Computed values

At the r²SCAN level, Pt_Si in sinoite (Si2ON2) (remark: this charge state isn't settled) shows a net atomic charge of Pt from Bader analysis, defect charge state -2 of 0.59 e.
According to r²SCAN, Pt_Si in beta-Si3N4 has a net atomic charge of Pt from Bader analysis, defect charge state +2 of 1.32 e, a net atomic charge of Pt from Bader analysis, defect charge state +1 of 1.22 e, a net atomic charge of Pt from Bader analysis, defect charge state -3 of 0.04 e and a net atomic charge of Pt from Bader analysis, defect charge state -4 of -0.44 e.
According to r²SCAN, Pt_Si in 3C-SiC [F-43m] has a net atomic charge of Pt from Bader analysis, defect charge state +2 of 0.50 e, a net atomic charge of Pt from Bader analysis, defect charge state +1 of 0.42 e and a net atomic charge of Pt from Bader analysis, defect charge state -1 of 0.21 e.
At the r²SCAN+rVV10 level, Pt_i in h-BN shows a net atomic charge of Pt from Bader analysis, defect charge state +1 of 0.30 e, a net atomic charge of Pt from Bader analysis, defect charge state 0 of -0.08 e and a net atomic charge of Pt from Bader analysis, defect charge state -2 of -0.80 e.